C14 Fe2W by r2SCAN+rVV10 -> near-Fermi-level density of states (DOS, window half-width ≈ 0.4 eV) 0.934 states/eV per atom, largest single-site spin moment (m_max) 2.410 μ_B
Ga2ScB3P6 [P3m1] by vdW-DF-C09 -> near-Fermi-level density of states (DOS, window half-width ≈ 0.4 eV) 0.315 states/eV per atom
InAg3O2 [#67] by r2SCAN -> near-Fermi-level density of states (DOS, window half-width ≈ 0.4 eV) 0.106 states/eV per atom
TiRuNi2Si8 [Cmmm], at 4 GPa by PBE -> near-Fermi-level density of states (DOS, window half-width ≈ 0.4 eV) 0.309 states/eV per atom